As_2O≡Ga• centre near the interface of Al2O3 on cation-terminated In0.5Ga0.5As(001), 0.5 Å into the In0.5Ga0.5As from interface 1, the upper cation-terminated (001) face of In0.5Ga0.5As against Al2O3, total charge +1, reaction: Ga-H → bare Ga + H in a nearby bond | DFT-HSE06 (remark: one path at one site in one model; the bonds that change differ from those named; not checked against measurements) | energy of the final state relative to the neutral passivated site alone and a hole at the valence edge of In0.5Ga0.5As: 0.55 eV